DFT results

FeCo2Pd2 (I4/mmm)
functional: DFT (PBE)
total magnetic moment per atom: 1.39 μ_B/atom

cubic Ni2CuSn (F-43m, no. 216), P = 6 GPa
functional: r2SCAN meta-GGA
density of states N(E) averaged over approximately EF ± 0.2 eV: 0.508 states/eV per atom
average band velocity magnitude at EF: 6.681 10⁵ m/s

orthorhombic LiBiZr2Se6 (Pmm2, no. 25)
functional: HSE06@PBE
calculated Eg (direct): 1.906 eV

rhombohedral LuInGa2O6 (R3, no. 146), ε_biax = +0.8% in the (0001) plane
functional: DFT (PBEsol)
total energy per atom referenced to zero strain: 1.515 meV atom⁻¹
mean biaxial stress (tension positive): 2.904 GPa

rhombohedral NbSiC2 (R3m, no. 160)
functional: PET-OMAD-S (machine-learned potential)
single-crystal elastic constant C44: 47.89 GPa
ν_VRH: 0.325
polycrystalline longitudinal elastic wave velocity vl: 7.784 km s⁻¹
transverse elastic wave velocity in the polycrystal: 3.961 km s⁻¹
Debye characteristic temperature from elastic data: 574.6 K

trigonal Mo2SeTe3 (P3m1, no. 156)
functional: HSE06 hybrid DFT
calculated band gap: 1.00 eV

tetragonal Cd5S2Se2Te (I-4m2, no. 119), -4.5% [001] uniaxial strain
functional: DFT (PBEsol)
average lateral strain: 1.866 %

GdVO4 (I41/amd)
functional: LAK
total magnetic moment per atom: 1.17 μ_B/atom

orthorhombic BaLaAuSi3 (Amm2, no. 38)
functional: rSCAN
density of states N(E) averaged over approximately EF ± 0.4 eV: 0.417 states/eV per atom

ZrTaC2 (Pmm2), -1% biaxial strain in the (010) plane
functional: DFT (PBE)
atomic volume: 12.4 Å³ per atom

Ruddlesden–Popper Li2SrNb2O7 (I4/mmm, no. 139), ε_biax = -1.5% in the (001) plane
functional: DFT (PBEsol)
remark: doubtful: the differences between the cells may be largely numerical noise or rounding
CBM effective mass: 0.40 mₑ

orthorhombic Ga3PAs2 (Imm2, no. 44)
functional: DFT (PBEsol)
remark: doubtful: it includes the strain energy of another functional's geometry
E_f: -0.34 eV atom⁻¹

tetragonal InGaSe2 (P4/mmm, no. 123)
functional: PET-OMAD-S (machine-learned potential)
single-crystal elastic constant C44: 17.79 GPa
ν_VRH: 0.351
polycrystalline longitudinal elastic wave velocity vl: 3.688 km s⁻¹
transverse elastic wave velocity in the polycrystal: 1.767 km s⁻¹
Debye characteristic temperature from elastic data: 209.7 K

monoclinic BiSbS3 (Cm, no. 8)
functional: r²SCAN+D3(BJ)
remark: doubtful: it includes the strain energy of another functional's geometry
E_f: -0.37 eV atom⁻¹

monoclinic Cu7Zn (P2/m, no. 10)
functional: r2SCAN meta-GGA
density of states N(E) averaged over approximately EF ± 0.2 eV: 0.305 states/eV per atom

orthorhombic GeSi7 (Amm2, no. 38), +1% [001] uniaxial strain
functional: GFN1-xTB (tight binding)
total energy per atom referenced to zero strain: 0.597 meV atom⁻¹
longitudinal stress in uniaxial tension (+) or compression (−): 0.875 GPa